Q: What does r²SCAN give for a BaPd₃Au₂(213̄0) slab [P6/mmm, No. 191]?
A: The surface energy per unit area is 1.14 J m-2.